According to SevenNet-0 (machine-learned potential), neutral Bi_Te (site 3 of 6) in monoclinic Bi₅SbTe₉ (Cm, No. 8) (30-atom supercell, elemental reference states) (remark: doubtful: it includes the strain energy of another functional's geometry) has a defect formation energy of 0.62 eV.
At the vdW-DF2 level, rhombohedral Ti₃AlO₆ (R3, No. 146) shows a density of states within about 0.4 eV of the Fermi level of 0.577 states/eV per atom.
According to r²SCAN, neutral C_Si in rhombohedral C₄Si (R-3m, No. 166) (cell size N_atoms = 70) has a calculated widest gap near the Fermi level of 1.523 eV and a calculated gap between filled and empty levels of 1.523 eV.
According to GGA-PBE, MnTe2 (Pa-3) has a net moment of 1.07 μB per atom.
According to MACE-MPA-0 (machine-learned potential), PtPdGe2 (Pmn21) has a shear modulus (Hill average) of 42.98 GPa, a Young's modulus (Hill average) of 116.0 GPa, a Poisson's ratio (Hill average) of 0.350, a longitudinal speed of sound in a polycrystal of 4.084 km/s, a transverse speed of sound in a polycrystal of 1.963 km/s and an elastic Debye temperature of 257.4 K.
According to r²SCAN, the (001) facet of monoclinic Mg₄Ni₃ (C2/m, No. 12) (slab thickness = 10.7 Å) has a surface energy of 0.93 J/m².
At the GGA-PBE level, tetragonal Ba₂TiMnO₆ (P4/mmm, No. 123) (remark: not the ground state; doubtful: it includes the strain energy of another functional's geometry) shows an energy of formation of -2.63 eV per atom.
According to DFT-LDA, the (110) facet of tetragonal AuSn₃ (P4/mmm, No. 123) (slab thickness = 8.4 Å) has a density of states within about 0.2 eV of the Fermi level of 0.674 states/eV per atom.
According to GGA-PBEsol, TiN has a density of states within about 0.2 eV of the Fermi level of 0.401 states/eV per atom and a mean Fermi velocity of 7.365 10⁵ m/s.
According to DFT-LDA, an ultrathin sheet of orthorhombic MoReS₄ (Pmmn, No. 59) (2-layer stack) has a density of states within about 0.2 eV of the Fermi level of 0.454 states/eV per atom.
At the GGA-PBE level, a (001)-oriented film of MnAlGe (roughly 12 angstroms thick) shows a net moment of 0.72 μB per atom.
At the GGA-PBE level, the (100) facet of orthorhombic IrCo₂ (Immm, No. 71) (slab thickness = 5.1 Å) (remark: doubtful) shows a work function of 4.67 eV.
At the GGA-PBEsol level, monoclinic GeSi₂N₄ (Pm, No. 6) shows a volume of 11.1 Å³ per atom.
At the r²SCAN level, the (110) surface of MgLiBi (F-43m) (11.4 Å film) (remark: doubtful: the reference from which the result counts may be unsound) shows a surface energy of 0.28 J/m².
At the GGA-PBEsol level, the (10-10) surface of NbMo2 (P-3m1) (15.5 Å film) shows a density of states within about 0.2 eV of the Fermi level of 0.707 states/eV per atom.
At the WC level, Ni3Ag3Sn2 (P-4m2) shows a density of states within about 0.4 eV of the Fermi level of 0.559 states/eV per atom.
At the MACE-MPA-0 (machine-learned potential) level, monoclinic ordered In₀.₇₅Ga₀.₂₅Sb₀.₇₅P₀.₂₅ (Pm, No. 6) shows a longitudinal speed of sound in a polycrystal of 3.696 km/s, a transverse speed of sound in a polycrystal of 1.926 km/s and an elastic Debye temperature of 202.0 K.
According to GGA-PBE, the (10-10) facet of trigonal ordered Hf₀.₅Ti₀.₅N (P-3m1, No. 164) (slab thickness = 5.3 Å) has a surface energy of 1.55 J/m².
At the GGA-PBEsol level, PtPd2NiSi4 (Pm) shows a lattice constant a of 5.454 Å, a lattice constant b of 3.473 Å, a lattice constant c of 5.906 Å and a β of the conventional cell of 90.25 °.
At the GGA-PBE level, the (110) facet of monoclinic AlTaO₄ (C2/m, No. 12) (slab thickness = 7.2 Å) shows an ionization potential of 7.19 eV.
According to DFT-LDA, the (100) facet of orthorhombic ordered In₀.₅Ga₀.₅S₀.₅Te₀.₅ (Pmn2₁, No. 31) (slab thickness = 4.1 Å) has an electron affinity of 5.00 eV.
According to GGA-PBEsol, the (110) facet of tetragonal CrAu₄ (I4/m, No. 87) (slab thickness = 13.8 Å) has a density of states within about 0.2 eV of the Fermi level of 0.478 states/eV per atom, a spin polarisation near the Fermi level of 33.13 % and a largest spin moment on one atom of 3.694 μB.
At the r²SCAN level, the (100) facet of orthorhombic Si₃GeSn₂ (Imm2, No. 44) (H-capped slab of thickness 8.2 Å) shows an ionization potential of 4.55 eV.
At the GGA-PBE level, In substituting for Si in a sheet of GeCr2SiSe6 (1 in 4) (remark: doubtful) shows an electron affinity of 5.03 eV.
At the PBE+U level, the (010) facet of monoclinic LiCoF₄ (P2₁/c, No. 14) (slab thickness = 7.2 Å) (remark: not the ground state; doubtful) shows an electron affinity of 6.83 eV.
At the GGA-PBE level, the (100) surface of TiNbGe2Si2 (C2) (4.3 Å film) shows a work function of 4.43 eV.
According to DFT-LDA, Ga_Si (next to 2 C) in orthorhombic Si₃CGe₂ (Imm2, No. 44) (+1.6% biaxial strain in the (001) plane (indexed on the ordered cell), 16.7% Ga doping) has a density of states within about 0.4 eV of the Fermi level of 0.198 states/eV per atom.
At the CHGNet 0.3.0 (machine-learned potential) level, the (11-20) surface of Y2Sc2Si3 (P-6m2) (7.1 Å film) shows a surface energy of 0.78 J/m².
At the GGA-PBEsol level, neutral Zn_Mg (site 2 of 3) in trigonal ordered Mg₀.₅Zn₀.₅Se (P3m1, No. 156) (36-atom supercell, elemental reference states) shows a defect formation energy of 1.10 eV.
According to DFT-LDA, the (11-20) facet of trigonal InGaNAs (P3m1, No. 156) (slab thickness = 7.4 Å) has an electron affinity of 4.54 eV.
As measured, CdS (P63mc) has an electron affinity of 4.5 eV (n-type). At the GGA-PBE level, the (10-10) surface of wurtzite CdS (P63mc) (18.2 Å film) shows an electron affinity of 4.67 eV.
At the HSEsol level, orthorhombic ordered SnS₁.₅Se₀.₅ (Imm2, No. 44) shows a calculated widest gap near the Fermi level of 1.453 eV and a calculated gap between filled and empty levels of 1.453 eV.